Calculated properties

Compound & Symmetry & System & Theory & Lattice parameter along the a axis [Å] & b-axis length [Å] & c [Å] & Crystal density [g/cm³] & Mean nearest-neighbour (NN) spacing [Å] & d$_{min}$(Mg–first shell) [Å] \\
\hline
MgTiGeO$_{5}$ & Amm2 & +4.5% biaxial strain parallel to (100) & GGA-PBEsol & 9.606 & 3.843 & 10.17 & 3.977 & 1.939 & 2.011 \\